We ran ωB97X-D3(BJ) on gaseous Ta(SiCl3)Cl4 (name: tetrachloro(trichlorosilyl)tantalum) and found that its Ta-Si distance is 2.565 Å, its shortest Ta-Cl distance (center to ligand) is 2.255 Å, its longest Ta-Cl distance (center to ligand) is 2.299 Å, its smallest Cl-Ta-Cl angle is 94 degrees, its largest Cl-Ta-Cl angle is 160 degrees and its smallest Cl-Ta-Si angle is 80 degrees.
When the Ta interstitial (Ta_i) in rhombohedral antimony telluride (R-3m, No. 166) is calculated with r2SCAN+rVV10 with HSE06 band edges (remark: an unsure finite-size correction; a lower state may be missing; a charge may not be stable; this method missed its lab check on levels), the zero phonon line (electron capture at charge +3) is 0.24 eV, the relaxation energy (electron capture at charge +3) is 0.05 eV and the emission width at 300 K (electron capture at charge +3) is 0.12 eV.